DFT results

Compound  Space group  System  Functional  Remark  Eem^vert (e⁻ capture, initial q = +2) [eV]  Franck-Condon photoionization energy for electron release from charge +1 [eV]  Vertical emission energy for recombination of a valence band hole with the defect in charge state +1 [eV]  Vertical photoionization energy for hole emission from charge state +2 [eV]
o-HfO2  Pca21  Va_O center, O site with Hf coordination number 4 and average bond distance 2.18 Å, supercell moment 0 μB for charge +2, 1 μB for charge +1, metastable atomic arrangement for charge +1  r2SCAN meta-GGA  such energies were too low in their lab check  0.61  3.31  1.63  4.33